Calculated properties

[MACE-MPA-0 (machine-learned potential)] Hf3TiIn (Imm2): bulk modulus B = 105 GPa